Q: What does a mean-field microkinetic model on r2SCAN+rVV10//rev-vdW-DF2 (worse than guessing on published processes) give for thermal ABC-type ALD of NbSi2 (A = NbF5, B = SiHCl3, C = H2) on Si-terminated NbSi2(10-12) (doses: 10 Pa for 2 s then 100 Pa for 10 s then 100 Pa for 10 s, with 5 s purges) (remark: this model missed its lab check; some by-products' volatility is assumed; saturation is unsure, as dense layers rebuild the surface; no growth of NbSi2; that may be false, as this functional puts deposition too far uphill)?
A: The net Nb deposition per ALD cycle at 100 °C is 0.00 atoms/nm², the net Si deposition per ALD cycle at 100 °C is 0.00 atoms/nm², the net Nb deposition per ALD cycle at 300 °C is -0.014 atoms/nm² and the net Si deposition per ALD cycle at 300 °C is -0.029 atoms/nm².